First-principles data

formula & symmetry & system & method & remark & result \\
\hline
tetragonal ordered Ba$_{0.5}$Ca$_{0.5}$F$_{2}$ & I4$_{1}$/amd & - & DFT (PBEsol) & doubtful & directionally averaged hole effective mass (harmonic mean) 3.064 m0 \\
orthorhombic In$_{2}$Ga$_{4}$PAs$_{5}$ & Pmm2 & -1.2% uniaxial strain along [001] & DFT (r2SCAN) & without LO-TO splitting & highest-frequency Γ mode without LO–TO splitting 360 cm-1 \\
orthorhombic V$_{3}$Cu & Cmmm & at 10 GPa & HSEsol & - & average volume per atom 11.8 Å3/atom \\
cubic YZrLi$_{2}$ & Fm$\bar{3}$m & - & hybrid DFT (HSE06) & - & elastic constant C$_{44}$ 33.93 GPa; ν$_{H}$ 0.246; polycrystalline longitudinal elastic wave velocity v$_{l}$ 4.669 km/s; isotropic aggregate V$_{S}$ 2.709 km/s; Debye temperature Θ$_{D}$ from the average sound velocity 318.6 K \\